DFT results

1. titanium disilicide (Cmcm, orthorhombic), 0.2 at.% excess Si: RPBE + transition-state theory with r²SCAN vibrations (remark: the same calculation in r2SCAN missed its lab check on diffusion in compounds; leaves out a mechanism that could be faster; a lower path may exist) Arrhenius activation energy at 300 °C of the net-transport (not tracer) diffusivity of Si (along b) 2.84 eV, log10 of the net-transport (not tracer) diffusivity of Si in cm²/s at 100 °C (along b) -37.6, log10 of the net-transport (not tracer) diffusivity of Si in cm²/s at 300 °C (along b) -24.2, log10 of the net-transport (not tracer) diffusivity of Si in cm²/s at 400 °C (along b) -20.5
2. Rh2Si (Pnma, orthorhombic), stoichiometric crystal: RPBE + transition-state theory with r²SCAN vibrations (remark: the same calculation in r2SCAN missed its lab check on diffusion in compounds; a lower path may exist) Arrhenius activation energy at 300 °C of the net-transport (not tracer) diffusivity of Si (along a) 3.80 eV, log10 of the net-transport (not tracer) diffusivity of Si in cm²/s at 100 °C (along a) -51.1, log10 of the net-transport (not tracer) diffusivity of Si in cm²/s at 300 °C (along a) -33.2, log10 of the net-transport (not tracer) diffusivity of Si in cm²/s at 400 °C (along a) -28.3